Calculated properties

Task: estimate the r²SCAN result for V₅AlC₂ in Immm.
Answer: formation energy -0.47 eV/atom